First-principles data

The indium monovacancy (V_In) in wurtzite InN [P63mc] (N_defect = 1e20 cm^-3, charge state -3, free-carrier scattering omitted) was studied in PBEsol (partly with r²SCAN force constants) + T-matrix and Boltzmann transport (remark: the same calculation in r2SCAN missed its lab check on dopants that give free carriers; the defect's scattering is probably a little low; the host's gap nearly or wholly closes in this functional; a lower structure may have been missed; this charge state may not be the stable one), where its average rate of phonon scattering by defects at 0.5 THz equals 0.16 ns⁻¹, its average rate of phonon scattering by defects at 1 THz equals 2.6 ns⁻¹, its average rate of phonon scattering by defects at 1.5 THz equals 15 ns⁻¹, its average rate of phonon scattering by defects at 2 THz equals 63 ns⁻¹, its average rate of phonon scattering by defects at 3 THz equals 98 ns⁻¹ and its average rate of phonon scattering by defects at 4 THz equals 110 ns⁻¹.
Within HSE06 (partly with r²SCAN force constants) + T-matrix and Boltzmann transport, iron at an interstitial site (Fe_i) in diamond cubic Si (neutral defect with 2 unpaired electrons, concentration 1 × 10²⁰ cm⁻³) (remark: the same calculation in r2SCAN missed its lab check; leaves out scattering by the defect's spin or reorientation; from a small supercell, whose images affect the defect strongly) is found to have an average rate of phonon scattering by defects at 1 THz of 0.11 ns⁻¹, an average rate of phonon scattering by defects at 1.5 THz of 0.70 ns⁻¹, an average rate of phonon scattering by defects at 2 THz of 2.9 ns⁻¹, an average rate of phonon scattering by defects at 3 THz of 37 ns⁻¹, an average rate of phonon scattering by defects at 4 THz of 83 ns⁻¹ and an average rate of phonon scattering by defects at 6 THz of 100 ns⁻¹.
Manganese incorporated on the aluminum sublattice (Mn_Al) in wurtzite AlN [P63mc] (defect conc. 1E20/cm3, q = -1, 5 unpaired e⁻, excl. free-carrier scattering) was studied in PBEsol (partly with r²SCAN force constants) + T-matrix and Boltzmann transport (remark: the same calculation in r2SCAN missed its lab check on dopants that give free carriers; the defect's scattering is probably a little low; leaves out scattering by the defect's spin or reorientation), where its average rate of phonon scattering by defects at 2 THz equals 0.46 ns⁻¹, its average rate of phonon scattering by defects at 3 THz equals 4.1 ns⁻¹, its average rate of phonon scattering by defects at 4 THz equals 49 ns⁻¹, its average rate of phonon scattering by defects at 6 THz equals 110 ns⁻¹, its average rate of phonon scattering by defects at 8 THz equals 89 ns⁻¹ and its average rate of phonon scattering by defects at 12 THz equals 90 ns⁻¹.
A B atom occupying a Zn lattice site in zinc selenide (charge +1, no free-carrier scattering, 1e20 defects/cm³) was studied in PBEsol (partly with r²SCAN force constants) + T-matrix and Boltzmann transport (remark: the same calculation in r2SCAN missed its lab check on dopants that give free carriers; the defect's scattering is probably a little low), where its average rate of phonon scattering by defects at 0.5 THz equals 0.041 ns⁻¹, its average rate of phonon scattering by defects at 1 THz equals 0.99 ns⁻¹, its average rate of phonon scattering by defects at 1.5 THz equals 10 ns⁻¹, its average rate of phonon scattering by defects at 2 THz equals 38 ns⁻¹ and its average rate of phonon scattering by defects at 3 THz equals 100 ns⁻¹.
Bismuth incorporated on the indium sublattice (Bi_In) in ZB InP (with 1 × 10²⁰ cm⁻³ of charge-neutral defects) was studied in HSE06 (partly with r²SCAN force constants) + T-matrix and Boltzmann transport (remark: the same calculation in r2SCAN missed its lab check; from a small supercell, whose images affect the defect strongly), where its average rate of phonon scattering by defects at 0.5 THz equals 0.29 ns⁻¹, its average rate of phonon scattering by defects at 1 THz equals 9.5 ns⁻¹, its average rate of phonon scattering by defects at 1.5 THz equals 170 ns⁻¹, its average rate of phonon scattering by defects at 2 THz equals 65 ns⁻¹ and its average rate of phonon scattering by defects at 3 THz equals 31 ns⁻¹.
Boron incorporated on the phosphorus sublattice (B_P) in B3 AlP (N_defect = 1e20 cm^-3, charge state -2, free-carrier scattering omitted) was studied in PBEsol (partly with r²SCAN force constants) + T-matrix and Boltzmann transport (remark: the same calculation in r2SCAN missed its lab check on dopants that give free carriers; the defect's scattering is probably a little low), where its average rate of phonon scattering by defects at 1 THz equals 0.040 ns⁻¹, its average rate of phonon scattering by defects at 1.5 THz equals 0.23 ns⁻¹, its average rate of phonon scattering by defects at 2 THz equals 0.71 ns⁻¹, its average rate of phonon scattering by defects at 3 THz equals 4.9 ns⁻¹, its average rate of phonon scattering by defects at 4 THz equals 32 ns⁻¹ and its average rate of phonon scattering by defects at 6 THz equals 72 ns⁻¹.
Within HSE06 (partly with r²SCAN force constants) + T-matrix and Boltzmann transport, hydrogen incorporated on the oxygen sublattice (H_O) in ZnInGaO4 [R3m] (ordered configuration, Ga1Zn3-coordinated O site, defect charge +1, 1×10²⁰ defects per cm³, scattering by free carriers not included) (remark: the same calculation in r2SCAN missed its lab check on dopants that give free carriers; the defect's scattering is probably a little low; the real, disordered material conducts heat much less well) is found to have an average rate of phonon scattering by defects at 0.5 THz of 0.015 ns⁻¹, an average rate of phonon scattering by defects at 1 THz of 0.24 ns⁻¹, an average rate of phonon scattering by defects at 1.5 THz of 1.6 ns⁻¹, an average rate of phonon scattering by defects at 2 THz of 12 ns⁻¹, an average rate of phonon scattering by defects at 3 THz of 65 ns⁻¹ and an average rate of phonon scattering by defects at 4 THz of 56 ns⁻¹.
Tellurium incorporated on the carbon sublattice (Te_C) in zinc-blende SiC (q = +1, 1 unpaired spin, defect density 1e20 cm⁻³, without phonon-carrier scattering) was studied in HSE06 (partly with r²SCAN force constants) + T-matrix and Boltzmann transport (remark: the same calculation in r2SCAN missed its lab check on dopants that give free carriers; the defect's scattering is probably a little low; leaves out scattering by the defect's spin or reorientation), where its average rate of phonon scattering by defects at 2 THz equals 2.0 ns⁻¹, its average rate of phonon scattering by defects at 3 THz equals 32 ns⁻¹, its average rate of phonon scattering by defects at 4 THz equals 790 ns⁻¹, its average rate of phonon scattering by defects at 6 THz equals 80 ns⁻¹, its average rate of phonon scattering by defects at 8 THz equals 110 ns⁻¹ and its average rate of phonon scattering by defects at 12 THz equals 110 ns⁻¹.
Copper on a lattice site (Cu_C) in diamond (C) (neutral defect with 3 unpaired electrons, concentration 1 × 10²⁰ cm⁻³) was studied in HSE06 (partly with r²SCAN force constants) + T-matrix and Boltzmann transport (remark: the same calculation in r2SCAN missed its lab check; leaves out scattering by the defect's spin or reorientation; from a small supercell, whose images affect the defect strongly), where its average rate of phonon scattering by defects at 4 THz equals 2.0 ns⁻¹, its average rate of phonon scattering by defects at 6 THz equals 82 ns⁻¹, its average rate of phonon scattering by defects at 8 THz equals 260 ns⁻¹, its average rate of phonon scattering by defects at 12 THz equals 50 ns⁻¹, its average rate of phonon scattering by defects at 16 THz equals 95 ns⁻¹ and its average rate of phonon scattering by defects at 24 THz equals 110 ns⁻¹.
Within r²SCAN + T-matrix and Boltzmann transport, Hf on B's site in BN [F-43m] (charge +1, no free-carrier scattering, 1e20 defects/cm³) (remark: this method missed its lab check on dopants that give free carriers; the defect's scattering is probably a little low) is found to have an average rate of phonon scattering by defects at 3 THz of 82 ns⁻¹, an average rate of phonon scattering by defects at 4 THz of 770 ns⁻¹, an average rate of phonon scattering by defects at 6 THz of 59 ns⁻¹, an average rate of phonon scattering by defects at 8 THz of 61 ns⁻¹, an average rate of phonon scattering by defects at 12 THz of 110 ns⁻¹ and an average rate of phonon scattering by defects at 16 THz of 130 ns⁻¹.
Within HSE06 (partly with r²SCAN force constants) + T-matrix and Boltzmann transport, vanadium on a lattice site in alpha-Ge (defect conc. 1E20/cm3, q = -1, 2 unpaired e⁻, excl. free-carrier scattering) (remark: the same calculation in r2SCAN missed its lab check on dopants that give free carriers; leaves out scattering by the defect's spin or reorientation; from a small supercell, whose images affect the defect strongly) is found to have an average rate of phonon scattering by defects at 0.5 THz of 0.078 ns⁻¹, an average rate of phonon scattering by defects at 1 THz of 1.5 ns⁻¹, an average rate of phonon scattering by defects at 1.5 THz of 14 ns⁻¹, an average rate of phonon scattering by defects at 2 THz of 110 ns⁻¹, an average rate of phonon scattering by defects at 3 THz of 59 ns⁻¹ and an average rate of phonon scattering by defects at 4 THz of 13 ns⁻¹.
Within r²SCAN + T-matrix and Boltzmann transport, sulfur incorporated on the arsenic sublattice (S_As) in ZB InAs (N_defect = 1e20 cm^-3, charge state +1, free-carrier scattering omitted) (remark: this method missed its lab check on dopants that give free carriers; the defect's scattering is probably a little low; the host's gap nearly or wholly closes in this functional) is found to have an average rate of phonon scattering by defects at 0.5 THz of 0.013 ns⁻¹, an average rate of phonon scattering by defects at 1 THz of 0.49 ns⁻¹, an average rate of phonon scattering by defects at 1.5 THz of 10 ns⁻¹ and an average rate of phonon scattering by defects at 2 THz of 11 ns⁻¹.
Within HSE06 (partly with r²SCAN force constants) + T-matrix and Boltzmann transport, vanadium incorporated on the hafnium sublattice in monoclinic HfO2 (N_defect = 1e20 cm^-3, charge state +1, free-carrier scattering omitted) (remark: the same calculation in r2SCAN missed its lab check on dopants that give free carriers; the defect's scattering is probably a little low; the host's anharmonic force constants fit less well than usual) is found to have an average rate of phonon scattering by defects at 1.5 THz of 14 ns⁻¹, an average rate of phonon scattering by defects at 2 THz of 58 ns⁻¹, an average rate of phonon scattering by defects at 3 THz of 80 ns⁻¹, an average rate of phonon scattering by defects at 4 THz of 75 ns⁻¹, an average rate of phonon scattering by defects at 6 THz of 95 ns⁻¹ and an average rate of phonon scattering by defects at 8 THz of 140 ns⁻¹.
Nitrogen at an interstitial site (N_i) in ZB GaAs (N_defect = 1e20 cm^-3, charge state -1, free-carrier scattering omitted) was studied in r²SCAN + T-matrix and Boltzmann transport (remark: this method missed its lab check on dopants that give free carriers; the defect's scattering is probably a little low; rough, as an atom is too loosely held to be harmonic), where its average rate of phonon scattering by defects at 0.5 THz equals 0.34 ns⁻¹, its average rate of phonon scattering by defects at 1 THz equals 19 ns⁻¹, its average rate of phonon scattering by defects at 1.5 THz equals 140 ns⁻¹, its average rate of phonon scattering by defects at 2 THz equals 74 ns⁻¹, its average rate of phonon scattering by defects at 3 THz equals 52 ns⁻¹ and its average rate of phonon scattering by defects at 4 THz equals 45 ns⁻¹.
Within r²SCAN + T-matrix and Boltzmann transport, zinc incorporated on the cadmium sublattice (Zn_Cd) in zinc-blende CdTe [F-43m] (with 1 × 10²⁰ cm⁻³ of charge-neutral defects) (remark: this method missed its lab check; a lower structure may have been missed; this charge state may not be the stable one) is found to have an average rate of phonon scattering by defects at 0.5 THz of 0.14 ns⁻¹, an average rate of phonon scattering by defects at 1 THz of 8.8 ns⁻¹ and an average rate of phonon scattering by defects at 1.5 THz of 34 ns⁻¹.
Copper incorporated on the gallium sublattice (Cu_Ga) in monoclinic Ga2O3 (defect density 1e20 cm⁻³, oct. Ga site, charge state 0, 2S = 2) was studied in r²SCAN + T-matrix and Boltzmann transport (remark: this method missed its lab check; leaves out scattering by the defect's spin or reorientation), where its average rate of phonon scattering by defects at 1.5 THz equals 0.28 ns⁻¹, its average rate of phonon scattering by defects at 2 THz equals 0.81 ns⁻¹, its average rate of phonon scattering by defects at 3 THz equals 3.0 ns⁻¹, its average rate of phonon scattering by defects at 4 THz equals 17 ns⁻¹ and its average rate of phonon scattering by defects at 6 THz equals 28 ns⁻¹.